InNiPr [P-62m] | r2SCAN | density: 8.00 g/cm³ | energy above competing phases: 4 meV/atom | states at Fermi level: 0.96 per eV per atom
CO$_{2}$Ti$_{2}$Tl [P6$_{3}$/mmc] | r2SCAN | density: 7.43 g/cm³ | energy above competing phases: 152 meV/atom | cohesive energy: 5.98 eV/atom | states at Fermi level: 0.28 per eV per atom
MgCdZn2Te4 [I-42m] | r2SCAN | density: 5.11 g/cm³ | energy above competing phases: 15 meV/atom | cohesive energy: 2.52 eV/atom
K4NaIn2SbTe4S4 [P-42m] | r2SCAN+rVV10 | density: 3.95 g/cm³ | energy above competing phases: 70 meV/atom | cohesive energy: 3.12 eV/atom
AlCa$_{7}$ [P4/mmm] | r2SCAN | density: 1.66 g/cm³ | cohesive energy: 2.33 eV/atom | states at Fermi level: 0.876 per eV per atom
CoN$_{3}$NaSr$_{2}$ [P2$_{1}$/m] | r2SCAN | density: 3.89 g/cm³ | energy above competing phases: 56 meV/atom | cohesive energy: 3.88 eV/atom
Ga$_{2}$HNb$_{3}$S$_{6}$ [P-3c1] | r2SCAN | density: 4.18 g/cm³ | energy above competing phases: 96 meV/atom | cohesive energy: 4.69 eV/atom
Al$_{7}$PbS$_{13}$Tl$_{3}$ [R3c] | r2SCAN | density: 3.62 g/cm³ | energy above competing phases: 4 meV/atom | cohesive energy: 4.15 eV/atom
ZrTa2 [P-3m1] | r2SCAN | density: 12.89 g/cm³ | energy above competing phases: 129 meV/atom | cohesive energy: 7.08 eV/atom | states at Fermi level: 1.47 per eV per atom
F$_{6}$InLu [Pmn2$_{1}$] | r2SCAN | density: 7.26 g/cm³ | energy above competing phases: 10 meV/atom | cohesive energy: 5.09 eV/atom
MoO$_{6}$Te [P2$_{1}$/c] | r2SCAN+U | density: 5.43 g/cm³ | energy above competing phases: 27 meV/atom
LaRu$_{2}$Th [I-4m2] | r2SCAN | density: 10.49 g/cm³ | cohesive energy: 5.93 eV/atom | states at Fermi level: 0.772 per eV per atom
wurtzite-stannite CdGeLi$_{2}$S$_{4}$ | r2SCAN+rVV10 | density: 3.24 g/cm³ | energy above competing phases: -11 meV/atom | cohesive energy: 3.61 eV/atom
Hf6N7 [P-3m1] | r2SCAN | density: 12.89 g/cm³ | energy above competing phases: 224 meV/atom | cohesive energy: 7.19 eV/atom | states at Fermi level: 0.19 per eV per atom
CdIn$_{2}$N$_{4}$Sn [Pmc2$_{1}$] | r2SCAN | density: 6.87 g/cm³ | energy above competing phases: 65 meV/atom | cohesive energy: 3.51 eV/atom | states at Fermi level: 0.00 per eV per atom
CuLiO$_{2}$ [I4$_{1}$/amd] | r2SCAN+U | density: 4.66 g/cm³ | energy above competing phases: 32 meV/atom